Computed values

We ran r2SCAN+rVV10 on FrBi2S4 [P-1] and found that its energy above hull is 31 meV/atom, its density is 6.15 g/cm³ and its formation energy with spin-orbit coupling is -0.594 eV/atom.
We ran DFT-r2SCAN on Zr2Pd3Ga4 [Cmce] and found that its mean Bader basin volume (Zr) is 15.7 Å³, its mean Bader basin volume (Pd) is 19.1 Å³ and its mean Bader basin volume (Ga) is 15.2 Å³.
We ran r2SCAN+rVV10 on La3FeBr3 [P21/m] and found that its volume is 31.5 Å³ per atom.
When YMg2AgAu4 [R-3m] is calculated with DFT-r2SCAN, the plasma frequency is 5.39 eV, the rms Fermi velocity is 7.47 ×10⁵ m/s, the resistivity times mean free path is 13.6 ×10⁻¹⁶ Ω m², the lowest plasma frequency is 4.41 eV, the highest plasma frequency is 5.82 eV and the resistivity times mean free path along best axis is 12.0 ×10⁻¹⁶ Ω m².
When TlAgTe [Pnma] is calculated with r2SCAN+rVV10, the bulk modulus is 44 GPa.
We ran DFT-r2SCAN on ScMnZn11 [C2/m] and found that its mean Bader charge (Sc) is 1.54 e, its mean Bader charge (Mn) is 0.28 e and its mean Bader charge (Zn) is -0.16 e.
We ran DFT-HSE06 on C11H15NO7S2V [P-1] and found that its calculated least direct gap is 3.61 eV.
We ran DFT-r2SCAN on Y2Ir5Zn5 [Pmmm] and found that its mean Bader charge (Y) is 1.86 e, its mean Bader charge (Ir) is -0.96 e and its mean Bader charge (Zn) is 0.22 e.
When LiEu2(CN2)I3 [Fd-3m] is calculated with DFT-r2SCAN, the site moments (Eu) is 6.80 μB.
When the 121Sb Mössbauer parameters of Ni8GaSb2 [C2/m] is calculated with DFT-r2SCAN, the isomer shift against InSb (Sb) is 2.14 mm/s, the quadrupole coupling (Sb) is 4.35 mm/s, the field gradient Vzz (Sb) is -9.92 ×10²¹ V/m² and the field gradient's asymmetry (Sb) is 0.92.
Experiment gives InTe (tetragonal, I4/mcm) an electron mass of 0.09 m_e. We ran r2SCAN+rVV10 on InTe [R-3m] and found that its mean electron mass is 0.26 electron masses.
We ran r2SCAN+rVV10 on KPb2InBr6 [R3] and found that its mean Bader basin volume (K) is 22.5 Å³, its mean Bader basin volume (Pb) is 25.6 Å³, its mean Bader basin volume (In) is 34.7 Å³ and its mean Bader basin volume (Br) is 42.2 Å³.